Calculated properties

K<sub>2</sub>MoS<sub>4</sub> [Pnma, no. 62] was studied in r2SCAN+rVV10, where its m*<sub>h</sub>,b equals 0.70 mₑ, its hole mass parallel to the c-axis equals 3.0 mₑ and its m*<sub>h</sub>,a equals 3.2 mₑ.
Ba<sub>7</sub>CaIr<sub>2</sub>O<sub>12</sub> [R32, no. 155] was studied in DFT (r2SCAN), where its elastic stiffness constant C<sub>11</sub> equals 143 GPa, its elastic stiffness constant C<sub>12</sub> equals 72.9 GPa, its elastic stiffness constant C<sub>13</sub> equals 62.2 GPa, its elastic stiffness constant C<sub>33</sub> equals 188 GPa, its elastic stiffness constant C<sub>44</sub> equals 45.1 GPa and its elastic stiffness constant C<sub>14</sub> equals 1.6 GPa.
Within r2SCAN+rVV10, K<sub>2</sub>Mn<sub>3</sub>Se<sub>4</sub> [Ibam, no. 72] is found to have a K-site V<sub>zz</sub> of 0.38 ×10²¹ V/m², an asymmetry parameter of the electric field gradient at K of 0.15, a magnitude of C<sub>Q</sub>(K) of 0.551 MHz, a highest nuclear quadrupole resonance frequency of potassium of 0.276 MHz, a Se-site V<sub>zz</sub> of -6.37 ×10²¹ V/m² and an asymmetry parameter of the electric field gradient at Se of 0.15.
Within hybrid DFT (HSE06), Li<sub>5</sub>MoBr<sub>8</sub> [Cmmm, no. 65] is found to have a maximum absolute site-projected moment within Mo spheres of 2.28 μ_B.